First-principles data

Crystal & Symmetry & System & Method & Remark & Result & measured \\
\hline
(103) BaAgInSn$_2$ surface & I$\bar{4}$m2, #119 & - & r2SCAN & - & adsorption energy of whole CH4 in r2SCAN -0.15 eV & - \\
Ti3Tc & Immm & (112) surface & r2SCAN & - & surface energy 2.29 J/m2 & - \\
AgCu2SbSe4 & I-42m & - & r2SCAN+rVV10 & - & density 5.88 g/cm³; energy above competing phases 26 meV/atom; cohesive energy 3.31 eV/atom & - \\
Sr8Bi5Br & I-4 & - & G0W0 with spin-orbit coupling & - & theoretical band gap 0.81 eV & - \\
Ta$_2$Rh$_3$Pd$_3$ & Pmmm, #47 & - & r2SCAN & - & net moment 0.00 μB/atom & - \\
TlUF$_6$ & Fm$\bar{3}$m, #225 & - & HSE06 & - & theoretical least direct gap 4.35 eV; theoretical band gap with spin-orbit coupling 4.02 eV & - \\
U$_3$Fe$_4$Ge$_4$ & Immm, #71 & - & r2SCAN & - & volume 17.7 Å³/atom & - \\
LaHfF$_7$ & P2$_1$, #4 & - & DD-RSH-CAM with spin-orbit coupling & - & theoretical excess of the least direct gap over the band gap by DD-RSH-CAM 0.01 eV & - \\
Ni$_8$Pt & I4/mmm, #139 & - & r2SCAN & - & energy of the cheapest swap of two unlike atoms -0.01 eV & - \\
(101) RhTe$_7$Se$_{32}$ surface & P1, #1 & - & r2SCAN+rVV10 & perhaps lowered by a distortion & surface energy 0.21 J/m2 & - \\
(105) alpha-ThSi2-type LaGe$_2$ surface & - & - & r2SCAN & - & work function 3.61 eV & - \\
ZnZrNb$_2$O$_8$ & C2/c, #15 & - & HSEsol & - & theoretical least direct gap 5.03 eV; theoretical band gap with spin-orbit coupling 4.96 eV; density 5.98 g/cm³; energy above competing phases 5 meV/atom & - \\
Cu2HgSiTe3Se & Cm & - & r2SCAN+rVV10 & - & volume 26.2 Å³/atom & - \\
Bi$_{24}$WSb$_7$Te$_{48}$ & Cm, #8 & - & r2SCAN+rVV10 & - & density 7.12 g/cm³; energy above competing phases 74 meV/atom; cohesive energy 2.78 eV/atom & - \\
Ca$_7$FeRu$_{16}$O$_{48}$ & P$\bar{3}$1m, #162 & - & r2SCAN & - & density 5.09 g/cm³; energy above competing phases 30 meV/atom; cohesive energy 5.14 eV/atom & - \\
Zn$_2$GeTe$_4$ & I$\bar{4}$, #82 & - & r2SCAN+rVV10 & - & net moment 0.00 μB/atom & - \\
melilite-type La$_2$Be$_2$GeO$_7$ & - & - & r2SCAN & - & electronic permittivity by r2SCAN 3.66 & - \\
Ag$_{23}$Cu(PO$_4$)$_8$ & I$\bar{4}$, #82 & - & HSEsol & - & energy of formation -1.17 eV/atom & - \\
TiBe$_3$Cd$_4$Sn$_8$P$_{16}$ & I$\bar{4}$, #82 & - & r2SCAN & - & shear modulus 36 GPa; Young's modulus 92 GPa & - \\
Cr$_3$Al & P4/mmm, #123 & - & r2SCAN & - & density 5.69 g/cm³; cohesive energy 3.60 eV/atom; states at Fermi level 0.20 per eV per atom & - \\
BaSi2 & P4332 & (110) surface & r2SCAN & - & surface energy 0.76 J/m2 & - \\
(010) LaNiSn$_2$ surface & Cmcm, #63 & - & r2SCAN & on (010), next to La and Sn & energy of H2's fragments side by side in r2SCAN -0.05 eV & - \\
(101) TiNiSi-type LaPtSn surface & Pnma, #62 & - & r2SCAN+rVV10 & - & surface energy 1.09 J/m2 & - \\
1T-HfS2 & P-3m1 & - & HSE06 & - & theoretical least direct gap 2.78 eV; theoretical band gap with spin-orbit coupling 1.85 eV & band gap = 1.9 eV \\
Th$_3$Ni$_4$Si$_4$ & Immm, #71 & - & r2SCAN & - & energy of formation -0.86 eV/atom & - \\
orthorhombic perovskite BaPbO$_3$ & - & - & r2SCAN+rVV10 & - & net moment 0.00 μB/atom & - \\
ordered Sr$_{5.75}$Ca$_{0.25}$SnO$_8$ & Cmmm, #65 & - & r2SCANh & - & density 4.92 g/cm³; energy above competing phases 35 meV/atom & - \\
Ti$_4$ON$_4$ & I4/m, #87 & - & r2SCAN+rVV10 & - & energy of formation -2.14 eV/atom & - \\
Sc$_3$Zr$_2$N$_4$ & R$\bar{3}$m, #166 & - & r2SCAN & - & density 5.23 g/cm³; energy above competing phases 61 meV/atom; cohesive energy 6.60 eV/atom; states at Fermi level 0.32 per eV per atom & - \\
FeCo5Ga2 & I4/mmm & - & r2SCAN+rVV10 & - & density 8.88 g/cm³; energy above competing phases 43 meV/atom; cohesive energy 4.64 eV/atom; states at Fermi level 0.39 per eV per atom & - \\
(201) Fe$_3$B$_2$ surface & P4/mbm, #127 & - & RPBE & - & adsorption energy of O by RPBE -0.772 eV & - \\
InSbSe & Pm, #6 & neutral $\mathrm{V_{In}}$, In-rich regime & r2SCAN+rVV10 & - & defect formation energy 2.27 eV & - \\